PBEsol gives HfZrCS(11$\bar{2}$0) (R3m, rhombohedral) (thickness t = 6.7 Å) a work function of 3.56 eV.